Computed values

Compound, Case, Functional, Remark, Result
hydroxylated m-HfO2(-111) with 2.3 terminal and 2.3 bridging OH groups per nm², "band of the Hf-O stretch of O bonded to Hf and Mo (mixed with the Hf-O stretch of OH bonded to three Hf; the lower in wavenumber of 2 such; one mode per cell) at the reacting site after the step O-H* + O-MoO2Cl* → (O)2MoO2* + HCl (earlier: MoO2Cl2 binds at O-H and loses Cl as HCl), cell area 1.3 nm²", PBEsol, "not checked against measurements; other bonds also changed, which the equation doesn't show; the product may have lower forms; less sure, as it couples to atoms that were held", out-of-plane IR intensity per cell 0.5 km/mol
"SiO2(101) (α-cristobalite, 4.9 single silanols/nm²)", "band of the Si-O stretch of OH bonded to Si (mixed with the motion of the slab's own bonds; 2 modes per cell) at the reacting site before the step O-HfBr3* + NH3 → O-HfBr2(NH2)* + HBr (earlier: HfBr4 binds at O-H and loses Br as HBr), cell area 1.6 nm²", rev-vdW-DF2, not checked against measurements, out-of-plane IR intensity per cell 6.0 km/mol
"Ru(0001), with a quarter layer of O in hcp hollows (2×2)", "band of the antisymmetric C-H stretch of CH3 bonded to N (the higher in wavenumber of 2 such; one mode per cell) at the reacting site after the step SiMe3(NMe2) → SiMe3* + NMe2*, 1.0 nm² cell", rev-vdW-DF2, not checked against measurements; the product may have lower forms, out-of-plane IR intensity per cell 1.9 km/mol
β-phase Si3N4 (0001) surface with areal densities of 6.0 NH2/nm² and 6.0 NH/nm², "band of the Si-N stretch of NH2 bonded to Si (mixed with the motion of the slab's own bonds; 3 modes per cell) at the reacting site after the step N-H* + SiMe3(NMe2) → N-SiMe2(NMe2)* + CH4, cell area 1.5 nm²", PBEsol, not checked against measurements; the product may have lower forms, out-of-plane IR intensity per cell 29 km/mol
amorphous InGaZnO4 with 6.9 OH per nm², "band of the symmetric Al-C stretch of CH3 bonded to Al (mixed with the rock of CH3 bonded to Al; one mode per cell) at the reacting site after the step O-H* + AlMe3 → O-AlMe2* + CH4, 1.2 nm² cell", r2SCAN+rVV10, "not checked against measurements; one small patch, and a learned potential made the glass; the product may have lower forms", out-of-plane IR intensity per cell 1.2 km/mol
surface-hydroxylated α-Al2O3(0001) with bridge-bonded OH at an areal density of 15.3 nm⁻², "band of the bend of OH bonded to two Al (the 2nd highest in wavenumber of 3 such; one mode per cell) at the reacting site after the step O-H* + O-Hf(OH)3* → (O)2Hf(OH)2* + H2O (earlier: HfCl4 binds at O-H and loses Cl as HCl, then H2O replaces the grafted group's Cl with OH, releasing HCl (three times)), cell area 1.4 nm²", r2SCAN+rVV10, not checked against measurements; the product may have lower forms, out-of-plane IR intensity per cell 1.3 km/mol
saturated AlN(10-10) with one Al–NH2 bond per topmost Al and one N–H bond per topmost N, "band of the N-H stretch of weakly hydrogen-bonded NH bonded to Al and Hf (one mode per cell) at the reacting site after the step N-H* + Hf(NMe2)4 → N-Hf(NMe2)3* + HNMe2, cell area 0.9 nm²", PBEsol, "not checked against measurements; the product may have lower forms; rough, from few k-points", total in-plane IR intensity per cell (both components added) 6.6 km/mol
otherwise clean Si0.25Ge0.75(001)-2×1, "band of the bend of SiH bonded to two Ge and Si (the lower in wavenumber of 2 such; one mode per cell) at the reacting site before the step Cl* + H* → HCl(g) (at neighbouring atoms of two dimers in one row (Si-Cl and Si-H)), cell area 2.5 nm²", r2SCAN+rVV10, not checked against measurements, out-of-plane IR intensity per cell 0.0 km/mol
bare h-La2O3(0001), "band of the antisymmetric C-H stretch of CH3 bonded to Si (the lower in wavenumber of 2 such; 5 modes per cell) at the reacting site after the step SiMe3(NMe2) → SiMe3* + NMe2*, cell area 1.2 nm²", PBEsol, not checked against measurements; the product may have lower forms, out-of-plane IR intensity per cell 5.9 km/mol
H–Si(100)(2×1) with one Si–H bond per dimer atom, "band of the skeletal bend at C bonded to three C and Hf (mixed with the skeletal bend at CH bonded to two C and Hf; the higher in wavenumber of 2 such; 2 modes per cell) at the reacting site after the step Si-H* + Hf(MeCp)2Me(OMe) → Si-Hf(MeCp)2(OMe)* + CH4, cell area 1.2 nm²", r2SCAN+rVV10, not checked against measurements; the product may have lower forms, out-of-plane IR intensity per cell 0.1 km/mol
bare Al(111) surface, "band of the rock of CH3 bonded to N (mixed with the motion of the slab's own bonds; Al-N stretch of N bonded to Al and two C; the 4th highest in wavenumber of 4 such; one mode per cell) at the reacting site after the step SiMe3(NMe2) → SiMe3* + NMe2*, cell area 1.1 nm²", rev-vdW-DF2, not checked against measurements; the product may have lower forms, out-of-plane IR intensity per cell 0.7 km/mol
bare monoclinic ZrO2(-111), "band of the Mo-O stretch of O bonded to Mo and Zr (the lower in wavenumber of 2 such; one mode per cell) at the reacting site after the step MoO2Cl2 → MoO2Cl* + Cl*, 1.3 nm² cell", r2SCAN+rVV10, not checked against measurements; the product may have lower forms, out-of-plane IR intensity per cell 21 km/mol
bare Mo(110) surface, "band of the antisymmetric C-H stretch of CH3 bonded to Al (2 modes per cell) at the reacting site after the step AlMe2(OiPr) → AlMe(OiPr)* + Me*, cell area 1.1 nm²", PBEsol, not checked against measurements; the product may have lower forms, out-of-plane IR intensity per cell 0.8 km/mol